First-principles data

Calculations on a Hf$_2$TlS$_4$(100) slab (space group P2/c, No. 13) with DFT (r2SCAN) yield a surface energy of 0.13 J/m². With DFT (r2SCAN), we obtain for a chalcopyrite copper gallium telluride(110) slab a surface energy of 0.37 J/m².